DFT results

Formula; Space group; Theory; Result
Te2Br; Pnma; r2SCAN+rVV10; "electrons per atom (filled shells, Te 5s) 1.9; band centre from the valence band top (filled shells, Te 5s) -11.48 eV; electrons per atom (filled shells, Te 5p) 3.8; band centre from the valence band top (filled shells, Te 5p) -3.33 eV; electrons per atom (filled shells, Br 4p) 5.4; band centre from the valence band top (filled shells, Br 4p) -2.69 eV"
RhNiCoCr; #47; r2SCAN; net magnetic moment 0.06 μB/atom
LaSr3Sb3; #9; r2SCAN+rVV10; "energy above hull 0.0 meV/atom; cohesive energy 4.00 eV/atom; density 5.27 g/cm³; formation energy with spin-orbit coupling -1.366 eV/atom"
ScLi2SbSe4; #10; r2SCAN; "electrons per atom (filled shells, Sc 3d) 1.6; electrons per atom (filled shells, Sb 5s) 1.9; band centre from the valence band top (filled shells, Sb 5s) -8.31 eV; electrons per atom (filled shells, Sb 5p) 2.3; electrons per atom (filled shells, Se 4p) 4.8; band centre from the valence band top (filled shells, Se 4p) -2.80 eV"
Bi4Pd2Ba3; #12; r2SCAN+rVV10; "interband ε2 (3 eV) 10; interband ε2 (5 eV) 7.3"
KMn(HCO2)3; #15; r2SCAN+U; "mean Bader charge (K) 0.90 e; mean Bader charge (Mn) 1.62 e; mean Bader charge (H) 0.04 e; mean Bader charge (C) 1.74 e; mean Bader charge (O) -1.30 e"
RhIn3; Pnma; r2SCAN; "interband ε2 (0.5 eV) 64; interband ε2 (0.75 eV) 39; interband ε2 (1 eV) 29; interband ε2 (1.25 eV) 22; interband ε2 (1.5 eV) 23; interband ε2 (2 eV) 25"
Sc2YCaSe4; #10; r2SCAN; "interband ε2 (3 eV) 0.78; interband ε2 (5 eV) 7.2"